First-principles data

DFT (PBEsol) run on tetragonal Co3CuAl4 (space group P4/mmm, #123), (110) face, 4.0 Å film finished: N(E) within ~0.2 eV of E_F = 1.148 states/eV per atom
DFT (PBEsol) run on orthorhombic TiCoAl (space group Cmcm, #63), (010) face, 10.4 Å film finished: N(E) within ~0.2 eV of E_F = 0.946 states/eV per atom
HSE06 hybrid DFT run on orthorhombic Mg2Y3Au2AgIn (space group Amm2, #38), (110) face, 7.7 Å film finished: N(E) within ~0.2 eV of E_F = 0.569 states/eV per atom
BLYP run on MgAg3, slab cut parallel to the (0001) plane, about 7 Å thick, with Zn for the outermost Ag (remark: doubtful) finished: N(E) within ~0.2 eV of E_F = 0.428 states/eV per atom
DFT (PBEsol) run on orthorhombic Hf3Zr6N (space group Cmc2_1, #36), (010) face, 8.4 Å film finished: N(E) within ~0.2 eV of E_F = 1.142 states/eV per atom
HISS run on TiPd, slab cut parallel to the (010) plane, about 11 Å thick (on the ordered crystal's own axes), with Au for the outermost Pd finished: N(E) within ~0.2 eV of E_F = 0.772 states/eV per atom
r2SCAN meta-GGA run on orthorhombic CoNi3Al3 (space group Imm2, #44), (100) face, 5.3 Å film finished: N(E) within ~0.2 eV of E_F = 0.571 states/eV per atom, spin polarization near E_F = -17.80 %, maximum site-projected spin moment = 1.959 μ_B
HSE06 hybrid DFT run on CaCu4Zn4, (101) film, about 11 Å thick (on the ordered crystal's own axes), with Li for the outermost Cu finished: N(E) within ~0.2 eV of E_F = 0.372 states/eV per atom
DFT-LDA run on monoclinic VAu (space group P2_1/m, #11), (100) face, 8.2 Å film finished: N(E) within ~0.2 eV of E_F = 0.759 states/eV per atom
DFT (PBEsol) run on Mg2Pd4In3 (space group P-3m1), (11-20) surface, 4.5 Å film (remark: doubtful) finished: N(E) within ~0.2 eV of E_F = 0.482 states/eV per atom
HSE06 hybrid DFT run on orthorhombic Rh4Ni (space group Immm, #71), (001) face, 13.2 Å film finished: N(E) within ~0.2 eV of E_F = 1.087 states/eV per atom
SOGGA run on ordered Hf0.8Ti0.2C, slab cut parallel to the (100) plane, about 7 Å thick ({310} on the underlying cubic axes), with Ge for the outermost C finished: N(E) within ~0.2 eV of E_F = 0.386 states/eV per atom